Computed values

WC gives rhombohedral CdTi2C [R-3m] (remark: doubtful: it includes the strain energy of another functional's geometry) an E_f of -0.62 eV atom⁻¹.
hybrid DFT (HSE06) predicts that HfNi4Hg [F-43m] has an E_f of -0.26 eV atom⁻¹.
SCAN+rVV10 predicts that trigonal CsRbZn2Sb2 [P-3m1] (remark: doubtful: it includes the strain energy of another functional's geometry) has an E_f of -0.43 eV atom⁻¹.
PET-MAD-S 1.6 (machine-learned potential) gives TiZnGa [P63/mmc] an E_f of -0.38 eV atom⁻¹.
LAK gives tetragonal Cs3Ag2I [P4/mmm] (remark: doubtful: it includes the strain energy of another functional's geometry) an E_f of -0.68 eV atom⁻¹.
PET-OMat-S (machine-learned potential) gives rhombohedral Nb2Cd3Ir3 [R-3m] (superlattice with 1/1 periodicity) an E_f of 0.09 eV atom⁻¹.
DFT (r2SCAN) predicts that Cu2AlInBr8 [C2] (1 + 1 superlattice) has an E_f of -1.01 eV atom⁻¹.
WC predicts that Hg3ZnS2Te2 [P3m1] has an E_f of -0.23 eV atom⁻¹.